{"compound": "Pb3O2(OH)2", "space_group": "No. 114", "system": "gap: HSE06, wavelength: 589, thickness: 500", "method": "HSE06 (with r2SCAN's spin-orbit coupling added)", "theoretical Eg (with SOC) [eV]": 3.48, "theoretical band gap indirectness with SOC (E_dir − Eg) [eV]": 0.18}
{"compound": "Hg3Ga2S6", "space_group": "P21", "method": "r²SCAN", "theoretical smallest valence-to-conduction band separation at the same k-point [eV]": 1.44}